Calculated properties

CsCl-type FeRh by PBE => density of electronic states g(E) within roughly 0.2 eV on either side of the Fermi level 0.943 states/eV per atom, average electron speed at the Fermi level 3.166 10⁵ m/s, spin polarization near the Fermi level -79.23 %, maximum local spin moment 3.380 Bohr magnetons [experimental value: ordered moment 3.2 μB (CsCl type, for Fe, ferromagnetic phase, neutron diffraction)]
Si$_2$Ge$_5$C [P$\bar{4}$2m] by PET-OMat-S (machine-learned potential) => transverse acoustic velocity v$_T$ in polycrystalline form 3.425 km s⁻¹, Debye temperature Θ$_D$ from the average sound velocity 418.6 K
Ge3SnSi2N8 [R-3m] by PBE+D3(BJ) (remark: doubtful: it includes the strain energy of another functional's geometry) => formation energy per atom -0.33 eV/atom
magnesium zinc chloride (Mg$_2$ZnCl$_6$), two-dimensional (2D) nanosheet by HSE06@PBE => theoretical maximum bandgap in the neighbourhood of the Fermi energy 6.260 eV, theoretical energy separation between the highest filled and lowest empty states 6.260 eV
HfSiN$_2$O [P2$_1$], In$_\text{Si}$, 1-in-6 replacement by r2SCAN+D3(BJ) (remark: doubtful: it includes the strain energy of another functional's geometry) => substitution energy 5.82 eV
hafnium sulfide (HfS$_2$) [I$\bar{4}$2d], (110)-oriented surface, d$_{slab}$ = 5.8 Å by r²SCAN (remark: doubtful: the cells may differ in a second way, such as a distortion that only some of them made, so their differences needn't come from the stated change) => ionization potential 6.79 eV
yuanjiangite (AuSn), (10$\bar{1}$0)-oriented surface, d$_{slab}$ = 11.5 Å by PBE => surface formation energy 0.54 J m-2
ordered InTe$_{0.5}$Se$_{0.5}$ [P6$_3$mc] by SevenNet-l3i5+D3(BJ) (machine-learned potential) => elastic constant C$_{44}$ 7.12 GPa, Poisson's ratio ν$_H$ in the Hill approximation 0.340
W$_2$MoGe$_2$Si$_4$ (010) [C2/m], d$_{slab}$ = 9.1 Å by PET-OMat-S (machine-learned potential) => surface formation energy 1.80 J m-2
Sn$_3$Se$_2$Te [P$\bar{3}$m1], Bi$_\text{Te}$, 1-in-4 replacement by PET-OMAD-S (machine-learned potential) => substitution energy 0.99 eV
FeB-type HfSi, Si$_\text{i}^{0}$, 32 atoms per supercell by r²SCAN => largest host-atom relaxation distance 0.315 Å
platinum palladium silicide (PtPdSi$_2$) [Pmc2$_1$] by PBEsol => formation energy per atom -0.68 eV/atom